Task: estimate the TASK result for GePt<sub>4</sub>Si<sub>3</sub> [Pm] (ε_[001] = -1%, uniaxial).
Answer: density of states within about 0.2 eV of the Fermi energy 0.209 states/eV per atom

Task: estimate the HISS+SOC result for Au<sub>3</sub>BGa<sub>2</sub> [Pmm2] (in the Ir<sub>3</sub>Ga<sub>2</sub>B lattice).
Answer: density of states within about 0.2 eV of the Fermi energy 0.161 states/eV per atom

Q: What does OFR2 give for BaZn2Ni [R3m]?
A: The density of states within about 0.2 eV of the Fermi energy is 0.644 states/eV per atom and the Fermi velocity averaged over the Fermi surface is 4.556 10⁵ m/s.

Task: estimate the r2SCAN result for As<sub>2</sub>GeSn [I-42d] (remark: doubtful: it relaxed to a cell whose proportions differ from the given one's by over 8%).
Answer: density of states within about 0.2 eV of the Fermi energy 0.264 states/eV per atom, elastic modulus C<sub>11</sub> 90.36 GPa, elastic modulus C<sub>12</sub> 51.00 GPa, elastic modulus C<sub>13</sub> 34.62 GPa, elastic modulus C<sub>33</sub> 29.78 GPa and elastic modulus C<sub>44</sub> 17.91 GPa